Calculated properties

* matlockite-type BaHCl, Va_{H}⁰ defect, 24-atom host supercell: PBEsol average outward movement of the atoms coordinating the defect site 0.028 Å, displacement d_max of the most displaced host atom 0.029 Å
* L10 NiFe, (110) surface plane, 14.0 Å thick: PBEsol mean NN distance 2.451 Å, z_max − z_min of the slab's atomic positions 12.20 Å, shortest interatomic contact 2.425 Å
* Li2ZnSi2O6 (P2, #3): PBE+D3 V/N 12.8 A^3/atom
* L12 TiPd3 (Pm-3m, #221), Va_{Pd}⁰ defect, 32-atom simulation cell, Ti-rich chemical potentials: PBEsol formation energy 1.51 eV
* CoAg (R-3m, #166), (11-20) surface plane, 9.5 Å thick: WC (remark: doubtful: it includes the strain energy of another functional's geometry) γ_surf 1.53 J/m^2
* Rb2PbCl6 (Fm-3m, #225), Ga_{Pb} defect, 1-in-4 replacement: r2SCAN a 10.19 Å, relative variation of the volume per atom -2.399 %
* Pb2TiSnO6 (Amm2, #38), (010) surface plane, 4.0 Å thick: PBE electron affinity (EA) 3.66 eV
* MgZnSSe (P3m1, #156), Va_{Mg}⁰ defect (next to 1 S and 3 Se), 48-atom supercell, elemental reference states: PBE formation energy 4.82 eV
* PdNiSi2 (Pmn21, #31), (010) surface plane, 5.4 Å thick: PBEsol work function 4.98 eV
* Li6CuAl (P-6m2, #187), Ag_{Li} defect (site 1 of 2), dopant: Ag, 5.56%: r2SCAN (remark: doubtful) a 5.635 Å, c-axis lattice parameter 4.619 Å
* IrCu3Al5 (Imm2, #44), (010) surface plane, 19.5 Å thick: PBEsol γ_surf 1.22 J/m^2
* AlGaO3 (R3c), (11-20) surface, 9.8 Å film: WC electron affinity (EA) 4.85 eV
* MoTe2, nanosheet: PBE a 3.546 Å, out-of-plane distance between the outermost atoms 3.612 Å
* YB2C2 (P4/mbm, #127), Va_{C}⁰ defect, 40-atom host supercell: PBEsol D(E) averaged from about 0.4 eV below to about 0.4 eV above EF 0.176 states/eV per atom
* SnCuO2 (P4mm, #99), nanosheet, 3-layer slab: revPBE+D3(BJ) (remark: doubtful) D(E) averaged from about 0.2 eV below to about 0.2 eV above EF 0.336 states/eV per atom
* LiFe6Ge4 (R-3m): PBEsol D(E) averaged from about 0.4 eV below to about 0.4 eV above EF 0.739 states/eV per atom, largest local magnetic moment (spin contribution) 1.849 Bohr magnetons